{"compound": "isolated neutral N–Hf diatomic system", "system": "state: lowest found, energy reference: free atoms", "method": "scalar-relativistic MP2", "remark": "not checked against measurements; lacks spin-orbit coupling, which matters here", "two-body interaction energy at 0.9 Å separation [eV]": 72.11, "two-body interaction energy at 1 Å separation [eV]": 39.16, "two-body interaction energy at 1.1 Å separation [eV]": 20.10, "two-body interaction energy at 1.2 Å separation [eV]": 8.704, "two-body interaction energy at 1.3 Å separation [eV]": 1.731, "two-body interaction energy at 1.4 Å separation [eV]": -2.509}
{"compound": "isolated neutral Cu–Ga diatomic system", "system": "state: lowest found, energy reference: free atoms", "method": "scalar-relativistic MP2", "remark": "not checked against measurements", "two-body interaction energy at 1.6 Å separation [eV]": 3.530, "two-body interaction energy at 1.8 Å separation [eV]": -0.254, "two-body interaction energy at 2 Å separation [eV]": -1.707}
{"compound": "isolated neutral Ar–Ta diatomic system", "system": "state: lowest found, energy reference: free atoms", "method": "scalar-relativistic PBE0", "remark": "not checked against measurements; lacks spin-orbit coupling, which matters here", "two-body interaction energy at 2.8 Å separation [eV]": 0.228, "two-body interaction energy at 3 Å separation [eV]": 0.143, "two-body interaction energy at 3.25 Å separation [eV]": 0.075, "two-body interaction energy at 3.5 Å separation [eV]": 0.034}
{"compound": "an isolated pair of neutral Mg and Sn atoms", "system": "lowest electronic state found, relative to the separate atoms", "method": "scalar-relativistic MP2", "remark": "not checked against measurements; less sure, as one determinant describes the pair poorly", "two-body interaction energy at 0.8 Å separation [eV]": 263.8}
{"compound": "isolated neutral Ni–Cs diatomic system", "system": "state: lowest found, energy reference: free atoms", "method": "scalar-relativistic LDA", "remark": "not checked against measurements", "two-body interaction energy at 1.3 Å separation [eV]": 34.19, "two-body interaction energy at 1.4 Å separation [eV]": 20.40, "two-body interaction energy at 1.5 Å separation [eV]": 11.57, "two-body interaction energy at 1.6 Å separation [eV]": 5.927, "two-body interaction energy at 1.8 Å separation [eV]": 0.223, "two-body interaction energy at 2 Å separation [eV]": -1.727}
{"compound": "P + P system (two neutral atoms in free space)", "system": "state: lowest found, energy reference: free atoms", "method": "scalar-relativistic MP2", "remark": "not checked against measurements", "two-body interaction energy at 0.9 Å separation [eV]": 91.74, "two-body interaction energy at 1 Å separation [eV]": 61.61, "two-body interaction energy at 1.1 Å separation [eV]": 39.78, "two-body interaction energy at 1.2 Å separation [eV]": 23.82, "two-body interaction energy at 1.3 Å separation [eV]": 12.67, "two-body interaction energy at 1.4 Å separation [eV]": 5.238}
{"compound": "isolated neutral Zr–Te diatomic system", "system": "state: lowest found, energy reference: free atoms", "method": "scalar-relativistic Hartree-Fock", "remark": "not checked against measurements", "two-body interaction energy at 0.8 Å separation [eV]": 618.5, "two-body interaction energy at 0.9 Å separation [eV]": 390.4, "two-body interaction energy at 1 Å separation [eV]": 258.3, "two-body interaction energy at 1.1 Å separation [eV]": 176.2, "two-body interaction energy at 1.2 Å separation [eV]": 121.5, "two-body interaction energy at 1.3 Å separation [eV]": 83.73}
{"compound": "an isolated pair of neutral Cr and Kr atoms", "system": "lowest electronic state found, relative to the separate atoms", "method": "scalar-relativistic CCSD(T)", "remark": "not checked against measurements", "two-body interaction energy at 3 Å separation [eV]": 0.091}
{"compound": "an isolated pair of neutral F and Hg atoms", "system": "lowest electronic state found, relative to the separate atoms", "method": "scalar-relativistic LDA", "remark": "not checked against measurements", "two-body interaction energy at 0.25 Å separation [eV]": 6945.5, "two-body interaction energy at 0.3 Å separation [eV]": 4465.2, "two-body interaction energy at 0.35 Å separation [eV]": 2998.8, "two-body interaction energy at 0.4 Å separation [eV]": 2095.4, "two-body interaction energy at 0.45 Å separation [eV]": 1504.8, "two-body interaction energy at 0.5 Å separation [eV]": 1098.2}
{"compound": "isolated neutral S–Mo diatomic system", "system": "state: lowest found, energy reference: free atoms", "method": "scalar-relativistic ωB97M-V", "remark": "not checked against measurements", "two-body interaction energy at 1.8 Å separation [eV]": -1.834, "two-body interaction energy at 2 Å separation [eV]": -3.465}
{"compound": "isolated neutral Se–Tl diatomic system", "system": "state: lowest found, energy reference: free atoms", "method": "scalar-relativistic LDA", "remark": "not checked against measurements; lacks spin-orbit coupling, which matters here", "two-body interaction energy at 1.8 Å separation [eV]": 2.801, "two-body interaction energy at 2 Å separation [eV]": -1.498, "two-body interaction energy at 2.2 Å separation [eV]": -3.119}
{"compound": "isolated neutral Ga–Rh diatomic system", "system": "state: lowest found, energy reference: free atoms", "method": "scalar-relativistic r2SCAN", "remark": "not checked against measurements", "two-body interaction energy at 0.3 Å separation [eV]": 8751.7, "two-body interaction energy at 0.35 Å separation [eV]": 5863.4, "two-body interaction energy at 0.4 Å separation [eV]": 4068.7, "two-body interaction energy at 0.45 Å separation [eV]": 2934.4, "two-body interaction energy at 0.5 Å separation [eV]": 2123.3, "two-body interaction energy at 0.6 Å separation [eV]": 1108.4}